Relaxed structures from a DFT study of an O vacancy near the interface of HfO2 on Si(001)

They can include metastable forms and reference structures, such as a clean host or a free molecule. Learned potentials proposed many of the starting structures, and made any amorphous part.

A reaction's end (H6Hf39O89Si104), relaxed in r2SCAN:
238
Lattice="10.8885 0 0 0 10.8885 0 -0.3885 -0.5417 31.6355" pbc="T T T"
O 1.318 9.325 0.156
O 1.187 4.127 0.269
Si 7.632 8.37 0.374
Si 0.161 10.468 0.396
Si 5.354 10.701 0.418
Si 2.409 3.06 0.53
Si 10.869 5.173 0.646
Si 7.441 3.162 0.732
Si 5.828 4.96 0.715
Si 2.387 8.201 0.685
Si 1.238 1.298 1.674
Si 9.321 9.463 1.685
Si 6.53 1.32 1.839
Si 9.301 4.01 1.919
Si 3.973 4.091 1.922
Si 6.692 6.78 1.891
Si 3.924 9.486 1.872
Si 1.137 6.727 1.969
Si 8.006 -0.04 3.108
Si 10.722 2.583 3.141
Si 2.546 -0.004 3.175
Si 5.275 8.106 3.225
Si 10.62 8.133 3.197
Si 5.21 2.639 3.281
Si 2.581 5.42 3.273
Si 8.045 5.452 3.292
Si 9.349 1.282 4.54
Si 1.185 3.993 4.534
Si 1.149 9.502 4.52
Si 6.659 9.494 4.529
Si 3.868 1.295 4.63
Si 6.621 4.042 4.575
Si 3.906 6.784 4.625
Si 9.376 6.784 4.655
Si 5.283 -0.066 5.924
Si 10.689 -0.06 5.927
Si 7.996 2.664 5.909
Si 10.749 5.376 5.932
Si 2.509 8.145 5.924
Si 7.978 8.144 5.95
Si 2.515 2.67 5.96
Si 5.26 5.392 5.957
Si 1.151 1.305 7.299
Si 6.632 1.306 7.296
Si 3.891 4.03 7.323
Si 9.358 4.026 7.273
Si 1.194 6.749 7.313
Si 6.623 6.77 7.298
Si 3.901 9.476 7.28
Si 9.342 9.48 7.322
Si 2.538 -0.052 8.629
Si 8 5.398 8.623
Si 7.978 -0.053 8.686
Si 5.264 2.658 8.668
Si 10.696 2.675 8.659
Si 2.544 5.394 8.699
Si 5.241 8.107 8.654
Si 10.699 8.103 8.671
Si 3.872 1.292 10.021
Si 9.346 1.325 10.032
Si 1.164 4.016 10.048
Si 6.645 4.054 9.99
Si 9.341 6.727 10.032
Si 1.202 9.472 10.003
Si 6.585 9.464 10.032
Si 3.921 6.75 10.055
Si 5.206 -0.069 11.397
Si -0.138 -0.031 11.351
Si 2.529 2.647 11.409
Si 7.992 2.717 11.37
Si 5.287 5.363 11.396
Si 10.702 5.379 11.42
Si 2.547 8.12 11.39
Si 7.929 8.057 11.369
Si 9.343 9.466 12.586
Si 6.546 1.397 12.657
Si 1.227 6.728 12.747
Si 1.185 1.297 12.817
Si 3.92 3.996 12.751
Si 9.346 4.028 12.814
Si 6.607 6.696 12.82
Si 3.865 9.457 12.819
Si 7.973 0.012 13.809
Si 10.677 8.122 13.961
Si 2.625 5.364 14.131
Si 2.533 -0.05 14.232
Si -0.137 2.7 14.193
Si 5.23 2.655 14.185
Si 7.967 5.332 14.225
Si 5.199 8.04 14.163
Si 6.668 9.56 15.149
Si 9.225 1.288 15.301
Si 9.452 6.736 15.401
Si 1.102 9.392 15.441
Si 1.294 4.046 15.572
Si 6.56 3.986 15.639
Si 3.92 1.281 15.656
Si 3.904 6.67 15.667
Si 8.1 8.305 16.429
Si 10.3 10.565 16.557
Si 0.329 5.861 16.708
Si 1.974 7.598 16.666
Si 5.562 -0.042 16.752
Si 7.681 2.264 16.793
Si 2.739 2.823 17.064
Si 5.08 5.117 17.151
O 9.157 9.444 17.196
O 6.651 1.067 17.346
H 1.553 1.672 17.286
O 6.975 7.585 17.317
O 3.979 3.929 17.647
O 10.514 0.384 18.03
H 8.391 2.812 17.975
O 5.036 9.84 17.956
H 2.14 8.013 18.078
O -0.011 5.459 18.235
O 5.702 5.716 18.552
H 2.505 2.747 18.673
Hf 5.976 7.975 19.006
Hf 1.028 1.43 19.321
Hf 9.206 10.231 19.305
O 7.707 8.963 19.381
O 1.722 10.361 19.458
O 3.922 7.909 19.573
O 10.631 2.873 19.693
Hf 3.712 10.026 19.676
O 4.336 1.112 19.821
O 8.58 6.154 19.841
O 8.089 0.914 19.879
Hf 10.133 4.882 19.963
O 6.006 3.032 20.051
Hf 3.968 3.236 20.214
O 10.12 8.774 20.316
O 2.516 4.637 20.478
Hf 6.856 4.969 20.451
O 8.539 3.776 20.638
O 5.507 9.784 20.623
O 10.554 0.436 20.703
Hf 6.245 0.959 20.744
O 6.518 7.135 20.741
O 2.117 2.031 20.985
O 4.848 5.088 21.079
Hf 3.354 6.659 21.139
Hf 8.376 7.866 21.164
Hf 9.242 2.017 21.351
Hf 0.875 9.633 21.449
O 0.37 5.316 21.533
O 1.545 7.694 21.565
O 2.956 10.118 21.589
O 7.684 9.89 21.856
O 7.347 1.951 22.174
O 4.058 2.911 22.241
Hf 1.684 3.846 22.257
O 4.436 7.723 22.329
O 9.169 6.393 22.409
O -0.199 2.856 22.517
O 6.94 4.955 22.498
O 5.251 0.518 22.616
Hf 3.2 0.898 22.726
Hf 5.728 9.156 22.735
O 3.057 5.471 22.934
O 10.248 8.789 22.873
Hf 0.192 6.81 22.99
O 1.114 -0.181 23.218
Hf 5.039 4.561 23.225
O 7.436 7.988 23.239
O 9.27 0.785 23.358
O 2.053 2.303 23.653
Hf 8.654 9.781 23.704
Hf 7.867 6.039 24.012
Hf 0.229 1.522 24.068
Hf 6.801 1.519 24.081
O 0.884 5.077 24.052
O 1.669 7.761 24.34
O 6.006 3.275 24.404
O 6.699 10.386 24.39
O 3.324 -0.222 24.473
O 5.754 6.024 24.505
O 4.996 8.623 24.75
O 9.96 6.69 24.832
Hf 2.64 6.02 24.949
O 3.689 4.269 25.089
O 8.573 4.448 25.209
Hf 1.678 9.607 25.256
O 0.277 2.895 25.528
O 5.153 1.357 25.588
O 8.022 1.537 25.744
O 8.873 9.64 25.699
O 0.74 0.432 25.768
Hf 10.543 4.837 25.762
O 7.677 7.068 25.839
Hf 4.797 10.299 25.889
Hf 5.7 7.286 26.089
Hf 4.41 3.018 26.402
O 1.437 5.69 26.549
O 3.688 6.861 26.487
Hf 9.434 7.798 26.567
O 0.368 8.747 26.718
Hf 7.825 3.308 26.837
O 3.067 9.523 26.774
O 5.967 4.208 26.894
O 6.251 9.226 27.043
Hf 8.032 -0.118 27.306
Hf 0.503 1.852 27.347
O 2.535 2.715 27.334
O 9.802 3.406 27.348
O 9.918 6.019 27.508
O 4.517 0.34 27.939
O 9.843 0.522 27.855
O 7.114 1.713 28.003
Hf 2.373 6.693 28.125
O 6.145 6.751 28.104
O 8.921 8.925 28.211
O 1.456 0.246 28.538
O 7.854 4.338 28.736
O 3.707 5.304 28.674
Hf -0.048 9.747 28.685
O 4.759 2.966 28.761
Hf 3.142 9.957 28.808
Hf 5.888 4.907 28.879
Hf 10.119 4.647 29.014
O 1.659 8.489 28.994
O 0.558 2.997 29.08
O 6.956 -0.43 29.192
Hf 2.534 3.637 29.151
O 1.232 5.388 29.182
O 4.382 8.442 29.214
Hf 6.37 8.494 29.175
Hf 5.662 1.181 29.276
O 7.485 7.352 30.48
O 10.228 10.252 30.514
O 4.431 -0.038 30.634
O 2.789 2.434 30.733
O 5.375 4.859 30.795
H 7.26 2.281 30.885
O 9.784 5.117 30.911
H 2.653 6.983 31.165
O 6.081 9.009 31.567

A reaction's end (H6Hf39O89Si104), relaxed in r2SCAN:
238
Lattice="10.8885 0 0 0 10.8885 0 -0.3885 -0.5417 31.6355" pbc="T T T"
O 1.309 9.314 0.152
O 1.184 4.119 0.265
Si 7.629 8.363 0.37
Si 0.159 10.464 0.396
Si 5.351 10.696 0.414
Si 2.408 3.055 0.526
Si 10.869 5.168 0.645
Si 7.437 3.156 0.729
Si 5.824 4.955 0.715
Si 2.382 8.194 0.68
Si 1.239 1.291 1.671
Si 9.318 9.456 1.681
Si 6.528 1.312 1.835
Si 9.299 4.002 1.914
Si 3.97 4.082 1.921
Si 6.689 6.773 1.888
Si 3.92 9.478 1.866
Si 1.137 6.719 1.968
Si 8.002 -0.05 3.104
Si 10.719 2.575 3.137
Si 2.544 -0.013 3.172
Si 5.27 8.097 3.221
Si 10.616 8.124 3.192
Si 5.207 2.629 3.277
Si 2.578 5.41 3.272
Si 8.041 5.442 3.288
Si 9.346 1.271 4.534
Si 1.181 3.982 4.53
Si 1.145 9.491 4.514
Si 6.655 9.483 4.525
Si 3.866 1.284 4.626
Si 6.618 4.031 4.57
Si 3.903 6.773 4.621
Si 9.373 6.773 4.65
Si 5.279 -0.078 5.919
Si 10.685 -0.074 5.921
Si 7.992 2.651 5.902
Si 10.744 5.364 5.927
Si 2.503 8.132 5.918
Si 7.974 8.131 5.945
Si 2.511 2.657 5.955
Si 5.255 5.378 5.953
Si 1.147 1.29 7.292
Si 6.629 1.292 7.29
Si 3.886 4.015 7.32
Si 9.353 4.013 7.266
Si 1.188 6.735 7.308
Si 6.619 6.755 7.292
Si 3.895 9.462 7.272
Si 9.338 9.466 7.318
Si 2.534 -0.068 8.622
Si 10.69 2.658 8.649
Si 7.994 5.382 8.616
Si 5.234 8.091 8.645
Si 7.973 -0.067 8.68
Si 5.261 2.642 8.665
Si 2.536 5.378 8.694
Si 10.694 8.087 8.667
Si 3.869 1.272 10.015
Si 9.342 1.311 10.025
Si 1.155 3.997 10.041
Si 6.641 4.038 9.987
Si 3.916 6.733 10.047
Si 9.333 6.71 10.025
Si 6.578 9.447 10.021
Si 1.201 9.454 9.996
Si 10.747 -0.049 11.339
Si 5.203 -0.092 11.392
Si 2.524 2.629 11.397
Si 7.989 2.701 11.367
Si 5.28 5.348 11.389
Si 10.688 5.357 11.413
Si 7.915 8.038 11.36
Si 2.544 8.1 11.384
Si 6.542 1.377 12.648
Si 9.331 9.448 12.566
Si 3.912 3.979 12.739
Si 1.22 6.702 12.73
Si 1.184 1.276 12.803
Si 9.332 4.015 12.822
Si 6.594 6.681 12.819
Si 3.867 9.429 12.819
Si 7.969 -0.009 13.799
Si 10.654 8.088 13.928
Si 2.607 5.332 14.119
Si 2.538 -0.069 14.215
Si 5.216 2.632 14.17
Si -0.13 2.685 14.177
Si 7.939 5.32 14.235
Si 5.193 8.012 14.185
Si 6.676 9.541 15.153
Si 9.227 1.277 15.277
Si 9.442 6.718 15.396
Si 1.088 9.35 15.385
Si 3.903 1.292 15.649
Si 1.321 3.989 15.572
Si 6.52 3.966 15.647
Si 3.876 6.623 15.68
Si 8.123 8.307 16.443
Si 10.329 10.566 16.523
Si 1.932 7.554 16.641
Si 5.588 -0.033 16.746
Si 0.314 5.801 16.679
Si 7.697 2.271 16.772
Si 2.712 2.776 17.164
Si 5.033 5.071 17.204
O 9.186 9.466 17.199
O 6.676 1.077 17.333
H 2.998 10.519 17.258
O 7.016 7.597 17.36
H 2.376 10.299 17.617
O 3.941 3.879 17.803
H 8.421 2.824 17.945
O 10.632 0.412 17.975
O 5.119 9.861 17.986
H 2.077 7.98 18.055
O -0.036 5.431 18.213
O 5.692 5.716 18.562
Hf 5.99 8.03 19.017
Hf 9.245 10.262 19.282
Hf 1.008 1.458 19.4
O 7.73 9.02 19.402
O 3.918 7.945 19.564
O 1.674 10.356 19.589
O 10.607 2.888 19.724
Hf 3.708 10.059 19.678
O 4.358 1.134 19.838
O 8.593 6.197 19.849
O 8.108 0.932 19.871
Hf 10.13 4.911 19.965
O 6.031 3.058 20.054
Hf 4.006 3.265 20.198
O 10.127 8.806 20.317
O 2.529 4.652 20.463
Hf 6.864 5.005 20.452
O 8.539 3.816 20.648
O 5.498 9.794 20.624
O 10.525 0.457 20.731
Hf 6.268 0.953 20.75
O 6.529 7.173 20.743
O 2.138 2.083 20.937
O 4.855 5.112 21.078
Hf 3.36 6.68 21.129
Hf 8.389 7.905 21.172
Hf 9.234 2.05 21.363
O 0.382 5.343 21.528
Hf 0.89 9.641 21.468
O 1.552 7.711 21.577
O 2.998 10.138 21.616
O 7.647 9.938 21.882
O 7.344 1.976 22.176
O 4.071 2.931 22.238
Hf 1.699 3.88 22.252
O 4.443 7.728 22.327
O 9.168 6.41 22.411
O -0.19 2.877 22.516
O 6.94 4.981 22.501
O 5.27 0.535 22.631
Hf 3.231 0.913 22.745
Hf 5.72 9.172 22.749
O 3.06 5.49 22.927
O 10.221 8.801 22.87
Hf 0.189 6.826 22.995
O 1.12 -0.167 23.23
Hf 5.044 4.578 23.224
O 7.439 8.013 23.244
O 9.264 0.814 23.376
O 2.056 2.322 23.627
Hf 8.646 9.806 23.716
O 0.889 5.096 24.049
Hf 7.869 6.059 24.015
Hf 0.235 1.542 24.065
Hf 6.806 1.539 24.086
O 1.669 7.783 24.341
O 6.016 3.296 24.406
O 6.691 10.407 24.424
O 3.335 -0.192 24.484
O 5.757 6.042 24.509
O 9.964 6.706 24.836
O 4.99 8.639 24.753
Hf 2.644 6.042 24.948
O 3.691 4.288 25.086
O 8.577 4.466 25.212
Hf 1.685 9.626 25.265
O 0.291 2.914 25.526
O 5.154 1.384 25.595
O 8.877 9.659 25.705
O 0.747 0.453 25.77
O 8.024 1.555 25.755
Hf 10.549 4.854 25.763
O 7.681 7.089 25.841
Hf 4.814 10.32 25.896
Hf 5.703 7.302 26.094
Hf 4.413 3.043 26.407
O 1.443 5.711 26.548
O 3.692 6.877 26.487
Hf 9.439 7.814 26.57
O 0.372 8.768 26.717
Hf 7.831 3.323 26.841
O 3.076 9.538 26.775
O 5.974 4.225 26.898
O 6.253 9.236 27.051
Hf 8.039 -0.103 27.315
Hf 0.509 1.868 27.347
O 2.54 2.731 27.336
O 9.81 3.422 27.346
O 9.924 6.035 27.509
O 4.527 0.35 27.942
O 9.849 0.539 27.859
O 7.123 1.728 28.015
Hf 2.385 6.709 28.129
O 6.149 6.762 28.105
O 8.93 8.94 28.214
O 1.463 0.261 28.538
O 7.862 4.351 28.739
O 3.716 5.312 28.669
Hf -0.042 9.762 28.688
O 4.765 2.977 28.761
Hf 3.147 9.971 28.809
Hf 5.896 4.919 28.884
Hf 10.128 4.661 29.015
O 1.661 8.503 28.994
O 0.564 3.011 29.081
O 6.958 -0.422 29.197
Hf 2.541 3.648 29.154
O 1.24 5.402 29.183
O 4.375 8.44 29.206
Hf 6.364 8.503 29.179
Hf 5.669 1.194 29.282
O 7.48 7.347 30.475
O 10.231 10.262 30.516
O 4.429 -0.041 30.63
O 2.792 2.435 30.73
O 5.369 4.859 30.796
H 7.255 2.277 30.881
O 9.788 5.122 30.911
H 2.646 6.977 31.158
O 6.077 9.003 31.559

A reaction's end (H6Hf39O89Si104), relaxed in r2SCAN:
238
Lattice="10.8885 0 0 0 10.8885 0 -0.3885 -0.5417 31.6355" pbc="T T T"
O 1.307 9.324 0.153
O 1.179 4.127 0.265
Si 7.628 8.37 0.377
Si 0.154 10.471 0.394
Si 5.348 10.699 0.413
Si 2.402 3.063 0.531
Si 10.863 5.175 0.642
Si 7.431 3.164 0.731
Si 5.82 4.963 0.715
Si 2.378 8.202 0.683
Si 1.23 1.301 1.672
Si 9.313 9.468 1.684
Si 6.519 1.321 1.836
Si 9.292 4.013 1.915
Si 3.963 4.095 1.922
Si 6.682 6.783 1.891
Si 3.915 9.488 1.868
Si 1.128 6.729 1.968
Si 7.995 -0.038 3.106
Si 10.712 2.587 3.138
Si 2.537 -0.002 3.172
Si 5.264 8.108 3.224
Si 10.61 8.135 3.194
Si 5.199 2.641 3.278
Si 2.57 5.423 3.273
Si 8.035 5.453 3.291
Si 9.337 1.286 4.536
Si 1.173 3.996 4.532
Si 1.138 9.505 4.516
Si 6.647 9.497 4.527
Si 3.856 1.298 4.628
Si 6.609 4.044 4.571
Si 3.893 6.787 4.623
Si 9.364 6.787 4.652
Si 5.27 -0.063 5.921
Si 10.677 -0.058 5.922
Si 7.983 2.667 5.905
Si 10.736 5.38 5.929
Si 2.495 8.149 5.919
Si 7.965 8.146 5.948
Si 2.502 2.672 5.958
Si 5.246 5.393 5.954
Si 1.136 1.307 7.294
Si 6.618 1.309 7.293
Si 3.876 4.032 7.322
Si 9.342 4.03 7.268
Si 1.179 6.754 7.31
Si 6.608 6.772 7.293
Si 3.884 9.479 7.275
Si 9.329 9.484 7.32
Si 2.523 -0.049 8.625
Si 7.984 5.4 8.619
Si 5.223 8.109 8.646
Si 7.963 -0.049 8.682
Si 5.25 2.66 8.668
Si 10.679 2.677 8.652
Si 2.526 5.398 8.694
Si 10.685 8.107 8.67
Si 3.855 1.294 10.018
Si 9.328 1.332 10.028
Si 1.142 4.022 10.041
Si 6.63 4.057 9.991
Si 9.321 6.73 10.028
Si 1.188 9.476 10.001
Si 6.566 9.466 10.021
Si 3.905 6.752 10.05
Si 10.733 -0.024 11.345
Si 5.191 -0.072 11.392
Si 2.51 2.657 11.397
Si 7.976 2.722 11.374
Si 5.271 5.367 11.394
Si 10.677 5.38 11.417
Si 2.532 8.12 11.387
Si 7.902 8.059 11.36
Si 9.314 9.471 12.568
Si 6.525 1.399 12.652
Si 3.9 4.002 12.744
Si 1.208 6.726 12.737
Si 1.166 1.313 12.804
Si 9.322 4.037 12.827
Si 6.586 6.7 12.823
Si 3.858 9.448 12.818
Si 7.952 0.014 13.802
Si 10.64 8.117 13.93
Si 2.599 5.359 14.126
Si 2.526 -0.035 14.197
Si 5.194 2.648 14.177
Si -0.144 2.718 14.196
Si 7.932 5.339 14.243
Si 5.184 8.03 14.185
Si 6.654 9.567 15.156
Si 9.201 1.306 15.284
Si 9.434 6.746 15.404
Si 1.076 9.411 15.364
Si 1.315 4.031 15.593
Si 6.506 3.979 15.648
Si 3.868 1.3 15.653
Si 3.867 6.651 15.687
Si 8.106 8.334 16.438
Si 10.318 10.601 16.517
Si 1.937 7.648 16.62
Si 5.532 -0.019 16.738
Si 0.317 5.863 16.698
Si 7.658 2.273 16.785
Si 2.708 2.785 17.172
Si 5.029 5.076 17.212
O 9.182 9.485 17.188
O 6.629 1.079 17.34
O 6.999 7.622 17.356
O 3.964 3.855 17.812
O 10.618 0.437 17.972
H 8.377 2.822 17.963
H 2.12 8.189 17.989
O 5.028 9.866 17.957
O -0.031 5.454 18.225
O 5.702 5.716 18.566
H 2.746 6.326 18.556
H 2.428 5.698 18.81
Hf 5.998 8.027 19.035
Hf 9.264 10.25 19.27
Hf 1.037 1.443 19.384
O 7.746 9.01 19.4
O 1.72 10.357 19.488
O 3.945 7.948 19.587
O 10.628 2.874 19.735
Hf 3.716 10.041 19.671
O 8.598 6.177 19.846
O 8.131 0.917 19.87
O 4.388 1.112 19.862
Hf 10.141 4.891 19.97
O 6.056 3.04 20.062
Hf 4.033 3.212 20.219
O 10.151 8.782 20.287
O 2.527 4.547 20.515
Hf 6.873 4.985 20.453
O 5.525 9.771 20.612
O 10.555 0.428 20.719
O 8.553 3.798 20.661
Hf 6.296 0.915 20.757
O 6.546 7.161 20.753
O 2.151 2.007 20.962
O 4.856 5.089 21.073
Hf 3.372 6.655 21.13
Hf 8.416 7.886 21.164
Hf 9.254 2.029 21.36
Hf 0.897 9.622 21.448
O 0.396 5.321 21.528
O 1.56 7.687 21.563
O 2.98 10.112 21.598
O 7.66 9.923 21.878
O 7.362 1.948 22.18
O 4.102 2.888 22.255
Hf 1.702 3.841 22.276
O 4.442 7.712 22.322
O 9.179 6.382 22.404
O -0.178 2.849 22.527
O 6.944 4.961 22.5
O 5.281 0.49 22.629
Hf 3.239 0.881 22.734
Hf 5.74 9.143 22.743
O 10.226 8.773 22.834
O 3.075 5.468 22.931
Hf 0.202 6.803 22.989
O 1.118 -0.211 23.231
Hf 5.055 4.551 23.23
O 7.459 7.993 23.24
O 9.285 0.784 23.367
O 2.073 2.279 23.641
Hf 8.661 9.784 23.711
O 0.9 5.071 24.049
Hf 7.88 6.039 24.01
Hf 0.247 1.506 24.071
Hf 6.811 1.516 24.086
O 1.677 7.757 24.336
O 6.04 3.281 24.418
O 6.711 10.382 24.423
O 3.342 -0.234 24.473
O 5.766 6.022 24.507
O 5.009 8.615 24.747
O 9.975 6.687 24.829
Hf 2.655 6.019 24.947
O 3.701 4.262 25.087
O 8.588 4.449 25.206
Hf 1.694 9.6 25.261
O 0.296 2.889 25.525
O 5.15 1.361 25.577
O 8.034 1.534 25.746
O 8.898 9.639 25.699
O 0.761 0.427 25.774
Hf 10.557 4.831 25.76
O 7.692 7.069 25.837
Hf 4.819 10.296 25.889
Hf 5.715 7.28 26.093
Hf 4.418 3.017 26.409
O 1.451 5.689 26.545
O 3.7 6.86 26.484
Hf 9.45 7.794 26.567
O 0.386 8.739 26.719
Hf 7.833 3.308 26.83
O 3.086 9.518 26.774
O 5.974 4.208 26.898
O 6.263 9.219 27.047
Hf 8.046 -0.122 27.306
Hf 0.515 1.849 27.348
O 2.545 2.713 27.338
O 9.812 3.402 27.342
O 9.931 6.014 27.504
O 4.533 0.339 27.934
O 9.855 0.519 27.854
O 7.124 1.71 28
Hf 2.385 6.694 28.124
O 6.159 6.747 28.106
O 8.937 8.921 28.209
O 1.468 0.244 28.539
O 7.865 4.334 28.733
O 3.718 5.301 28.668
Hf -0.036 9.745 28.689
O 4.77 2.962 28.765
Hf 3.155 9.957 28.807
Hf 5.899 4.904 28.883
Hf 10.128 4.643 29.011
O 1.669 8.489 28.996
O 0.566 2.996 29.079
O 6.968 -0.434 29.192
Hf 2.543 3.637 29.154
O 1.242 5.388 29.179
O 4.387 8.432 29.207
Hf 6.374 8.491 29.177
Hf 5.676 1.179 29.275
O 7.486 7.35 30.484
O 10.228 10.259 30.511
O 4.43 -0.045 30.623
O 2.789 2.436 30.736
O 5.374 4.861 30.794
H 7.248 2.284 30.883
O 9.785 5.121 30.903
H 2.644 6.982 31.164
O 6.077 9.007 31.562

A reaction's end (H6Hf39O89Si104), relaxed in r2SCAN:
238
Lattice="10.8885 0 0 0 10.8885 0 -0.3885 -0.5417 31.6355" pbc="T T T"
O 1.307 9.323 0.153
O 1.178 4.126 0.266
Si 7.627 8.37 0.376
Si 0.154 10.471 0.394
Si 5.348 10.699 0.413
Si 2.402 3.063 0.53
Si 10.862 5.175 0.642
Si 7.431 3.164 0.731
Si 5.819 4.963 0.715
Si 2.377 8.202 0.683
Si 1.23 1.301 1.672
Si 9.313 9.468 1.684
Si 6.518 1.321 1.835
Si 9.292 4.013 1.915
Si 3.963 4.095 1.922
Si 6.682 6.783 1.891
Si 3.914 9.488 1.869
Si 1.127 6.729 1.968
Si 7.994 -0.038 3.106
Si 10.711 2.587 3.138
Si 2.536 -0.001 3.173
Si 5.264 8.108 3.224
Si 10.609 8.135 3.194
Si 5.199 2.641 3.278
Si 2.57 5.423 3.273
Si 8.034 5.453 3.291
Si 9.336 1.286 4.536
Si 1.172 3.996 4.532
Si 1.137 9.505 4.516
Si 6.647 9.497 4.527
Si 3.856 1.298 4.628
Si 6.608 4.044 4.571
Si 3.893 6.787 4.623
Si 9.364 6.788 4.652
Si 5.269 -0.062 5.921
Si 10.676 -0.058 5.922
Si 7.982 2.667 5.905
Si 10.735 5.38 5.93
Si 2.494 8.149 5.92
Si 7.964 8.147 5.948
Si 2.502 2.672 5.958
Si 5.246 5.393 5.955
Si 1.135 1.307 7.295
Si 6.617 1.309 7.293
Si 3.876 4.032 7.322
Si 9.342 4.03 7.268
Si 1.178 6.755 7.31
Si 6.608 6.772 7.293
Si 3.884 9.479 7.275
Si 9.328 9.484 7.32
Si 2.522 -0.049 8.625
Si 7.984 5.4 8.619
Si 5.222 8.109 8.646
Si 7.963 -0.049 8.682
Si 5.25 2.66 8.669
Si 10.678 2.677 8.653
Si 2.526 5.398 8.695
Si 10.684 8.107 8.671
Si 3.855 1.293 10.019
Si 9.328 1.332 10.028
Si 1.142 4.022 10.041
Si 6.63 4.057 9.991
Si 9.321 6.73 10.028
Si 1.188 9.476 10.001
Si 6.566 9.466 10.021
Si 3.905 6.752 10.051
Si 10.732 -0.024 11.345
Si 5.191 -0.072 11.393
Si 2.51 2.657 11.398
Si 7.976 2.722 11.374
Si 5.271 5.367 11.394
Si 10.676 5.38 11.417
Si 2.532 8.12 11.387
Si 7.902 8.059 11.361
Si 9.314 9.471 12.568
Si 6.524 1.399 12.652
Si 3.9 4.002 12.745
Si 1.207 6.726 12.737
Si 1.166 1.313 12.804
Si 9.322 4.037 12.827
Si 6.586 6.7 12.823
Si 3.857 9.447 12.819
Si 7.951 0.014 13.803
Si 10.64 8.117 13.931
Si 2.599 5.359 14.127
Si 2.525 -0.036 14.197
Si 5.193 2.648 14.177
Si -0.144 2.717 14.197
Si 7.931 5.339 14.243
Si 5.184 8.03 14.185
Si 6.654 9.567 15.156
Si 9.201 1.306 15.284
Si 9.433 6.745 15.405
Si 1.076 9.41 15.365
Si 1.315 4.031 15.594
Si 6.506 3.979 15.648
Si 3.868 1.3 15.654
Si 3.867 6.651 15.688
Si 8.106 8.334 16.438
Si 10.318 10.6 16.517
Si 1.936 7.647 16.621
Si 5.532 -0.02 16.738
Si 0.317 5.862 16.699
Si 7.658 2.273 16.786
Si 2.708 2.785 17.173
Si 5.03 5.076 17.212
O 9.182 9.485 17.188
O 6.629 1.079 17.34
O 6.999 7.622 17.356
O 3.964 3.855 17.813
O 10.618 0.437 17.972
H 8.377 2.821 17.964
H 2.12 8.188 17.99
O 5.028 9.866 17.957
O -0.03 5.454 18.226
O 5.702 5.715 18.566
H 2.747 6.323 18.552
H 2.429 5.698 18.811
Hf 5.998 8.027 19.036
Hf 9.264 10.251 19.27
Hf 1.037 1.443 19.384
O 7.747 9.01 19.4
O 1.721 10.357 19.488
O 3.945 7.948 19.585
O 10.628 2.875 19.735
Hf 3.716 10.041 19.671
O 8.598 6.177 19.846
O 8.131 0.918 19.87
O 4.388 1.112 19.862
Hf 10.141 4.891 19.971
O 6.057 3.04 20.062
Hf 4.033 3.212 20.219
O 10.151 8.783 20.286
O 2.527 4.547 20.515
Hf 6.873 4.985 20.453
O 5.525 9.77 20.612
O 10.555 0.428 20.719
O 8.553 3.798 20.661
Hf 6.296 0.915 20.757
O 6.546 7.161 20.753
O 2.151 2.007 20.961
O 4.857 5.09 21.073
Hf 3.371 6.655 21.129
Hf 8.417 7.887 21.164
Hf 9.255 2.028 21.361
Hf 0.897 9.622 21.448
O 0.397 5.321 21.528
O 1.56 7.687 21.562
O 2.98 10.112 21.598
O 7.66 9.924 21.878
O 7.362 1.948 22.181
O 4.102 2.889 22.255
Hf 1.703 3.842 22.276
O 4.442 7.712 22.321
O 9.18 6.381 22.404
O -0.177 2.85 22.527
O 6.944 4.961 22.5
O 5.281 0.49 22.629
Hf 3.239 0.881 22.734
Hf 5.74 9.142 22.743
O 10.226 8.773 22.833
O 3.076 5.468 22.931
Hf 0.202 6.803 22.989
O 1.118 -0.211 23.231
Hf 5.055 4.551 23.23
O 7.459 7.993 23.24
O 9.286 0.784 23.367
O 2.073 2.279 23.641
Hf 8.661 9.784 23.711
O 0.9 5.071 24.049
Hf 7.88 6.039 24.01
Hf 0.247 1.506 24.071
Hf 6.81 1.516 24.086
O 1.677 7.757 24.335
O 6.039 3.28 24.418
O 6.711 10.382 24.423
O 3.342 -0.234 24.472
O 5.767 6.022 24.507
O 5.01 8.615 24.747
O 9.975 6.687 24.829
Hf 2.656 6.02 24.947
O 3.701 4.262 25.086
O 8.588 4.449 25.206
Hf 1.694 9.6 25.26
O 0.297 2.889 25.524
O 5.15 1.36 25.577
O 8.034 1.535 25.746
O 8.898 9.64 25.699
O 0.762 0.427 25.774
Hf 10.558 4.831 25.76
O 7.692 7.07 25.837
Hf 4.819 10.296 25.889
Hf 5.715 7.28 26.093
Hf 4.419 3.017 26.407
O 1.451 5.69 26.545
O 3.701 6.86 26.484
Hf 9.451 7.794 26.567
O 0.386 8.739 26.719
Hf 7.834 3.308 26.831
O 3.086 9.518 26.773
O 5.975 4.208 26.898
O 6.264 9.218 27.047
Hf 8.047 -0.122 27.307
Hf 0.516 1.849 27.347
O 2.546 2.713 27.337
O 9.813 3.403 27.342
O 9.931 6.014 27.504
O 4.534 0.338 27.934
O 9.856 0.52 27.853
O 7.125 1.71 28
Hf 2.387 6.694 28.124
O 6.159 6.747 28.106
O 8.938 8.921 28.209
O 1.469 0.245 28.539
O 7.866 4.333 28.733
O 3.719 5.301 28.667
Hf -0.036 9.745 28.689
O 4.771 2.962 28.766
Hf 3.155 9.957 28.806
Hf 5.9 4.904 28.883
Hf 10.13 4.643 29.011
O 1.669 8.49 28.996
O 0.567 2.996 29.078
O 6.968 -0.435 29.192
Hf 2.544 3.637 29.153
O 1.244 5.388 29.179
O 4.386 8.43 29.206
Hf 6.373 8.491 29.177
Hf 5.677 1.178 29.275
O 7.485 7.35 30.484
O 10.229 10.259 30.511
O 4.429 -0.045 30.622
O 2.789 2.437 30.736
O 5.373 4.862 30.794
H 7.248 2.284 30.883
O 9.786 5.122 30.903
H 2.643 6.982 31.164
O 6.075 9.007 31.562
